Calculated properties

1. TiIrGe (space group Pnma, #62), Mössbauer signal from 193Ir nuclei: r2SCAN quadrupole splitting (Ir) -0.99 mm/s, field gradient Vzz (Ir) -6.08 ×10²¹ V/m², field gradient's asymmetry (Ir) 0.61
2. LaPd2Au (space group P4/mmm, #123), Mössbauer signal from 197Au nuclei: r2SCAN quadrupole splitting (Au) -2.04 mm/s, field gradient Vzz (Au) -19.3 ×10²¹ V/m², field gradient's asymmetry (Au) 0.00
3. Sc8IrAg2 (space group C2/m), 193Ir Mössbauer spectrum: r2SCAN quadrupole splitting (Ir) -2.57 mm/s, field gradient Vzz (Ir) -16.7 ×10²¹ V/m², field gradient's asymmetry (Ir) 0.05
4. Mg5IrAg4 (space group P4/mmm, #123), Mössbauer signal from 193Ir nuclei: r2SCAN quadrupole splitting (Ir) 1.35 mm/s, field gradient Vzz (Ir) 8.76 ×10²¹ V/m², field gradient's asymmetry (Ir) 0.00